First-principles data

With r2SCAN+rVV10, we obtain for monoclinic Br2 Cl4 Os1 Tl2 [C2/m] a field gradient Vzz (Os) of 28.7 ×10²¹ V/m², a field gradient's asymmetry (Os) of 0.25, a quadrupole coupling size (Os) of 597 MHz and a highest NQR line (Os) of 302 MHz. Calculations on monoclinic As5 Au1 La6 [C2/m] with r2SCAN+rVV10 yield a field gradient Vzz (Au) of -3.84 ×10²¹ V/m², a field gradient's asymmetry (Au) of 0.72, a quadrupole coupling size (Au) of 50.7 MHz and a highest NQR line (Au) of 27.5 MHz. Calculations on MgIrGe [P-62m] with r²SCAN yield a field gradient Vzz (Ir) of 20.7 ×10²¹ V/m² and a field gradient's asymmetry (Ir) of 0.01. Calculations on monoclinic Au1 Pd6 Zn3 [P2_1/m] with r²SCAN yield a field gradient Vzz (Au) of 2.12 ×10²¹ V/m², a field gradient's asymmetry (Au) of 0.62, a quadrupole coupling size (Au) of 28.0 MHz and a highest NQR line (Au) of 14.9 MHz. With r²SCAN, we obtain for orthorhombic Au1 Ga1 Nb1 Zn1 [Pmmm] a field gradient Vzz (Au) of 28.2 ×10²¹ V/m² and a field gradient's asymmetry (Au) of 0.17. With r²SCAN, we obtain for orthorhombic Au1 Hf1 N1 Zr1 [Cmcm] a field gradient Vzz (Au) of 27.2 ×10²¹ V/m², a field gradient's asymmetry (Au) of 0.01, a quadrupole coupling size (Au) of 360 MHz and a highest NQR line (Au) of 180 MHz. With r²SCAN, we obtain for tetragonal Ag3 Au1 Pd12 [P4/mmm] a field gradient Vzz (Au) of -0.29 ×10²¹ V/m², a field gradient's asymmetry (Au) of 0.00, a quadrupole coupling size (Au) of 3.90 MHz and a highest NQR line (Au) of 1.95 MHz. With r²SCAN, we obtain for orthorhombic Ag14 Au1 Te1 [Amm2] a field gradient Vzz (Au) of -7.87 ×10²¹ V/m², a field gradient's asymmetry (Au) of 0.51, a quadrupole coupling size (Au) of 104 MHz and a highest NQR line (Au) of 54.3 MHz. Calculations on monoclinic Ge4 Ir2 La3 [C2/m] with r²SCAN yield a field gradient Vzz (Ir) of 11.8 ×10²¹ V/m², a field gradient's asymmetry (Ir) of 0.49, a quadrupole coupling size (Ir) of 234 MHz and a highest NQR line (Ir) of 122 MHz. With r²SCAN, we obtain for monoclinic Ir1 Zr1 [P2_1/m] a field gradient Vzz (Ir) of 8.10 ×10²¹ V/m² and a field gradient's asymmetry (Ir) of 0.31. Calculations on SrIrPdGa2 [P4/nmm] with r²SCAN yield a field gradient Vzz (Ir) of -10.1 ×10²¹ V/m² and a field gradient's asymmetry (Ir) of 0.00. With r²SCAN, we obtain for rhombohedral Al1 Pt2 Sc4 [R-3m] a field gradient Vzz (Pt) of -1.42 ×10²¹ V/m² and a field gradient's asymmetry (Pt) of 0.00. With r²SCAN, we obtain for tetragonal Os1 Pd1 Sb2 Zr2 [I-42d] a field gradient Vzz (Os) of 1.24 ×10²¹ V/m² and a field gradient's asymmetry (Os) of 0.00. Calculations on LaAuSbS [R-3m] with r2SCAN+rVV10 yield a field gradient Vzz (Au) of 19.7 ×10²¹ V/m² and a field gradient's asymmetry (Au) of 0.00. With r²SCAN, we obtain for Sr2Pd3AuGa4 [P-4m2] a field gradient Vzz (Au) of 18.1 ×10²¹ V/m² and a field gradient's asymmetry (Au) of 0.00. Calculations on tetragonal Au1 Ba1 P1 Ru1 [P4/nmm] with r²SCAN yield a field gradient Vzz (Au) of 43.6 ×10²¹ V/m², a field gradient's asymmetry (Au) of 0.00, a quadrupole coupling size (Au) of 577 MHz and a highest NQR line (Au) of 289 MHz.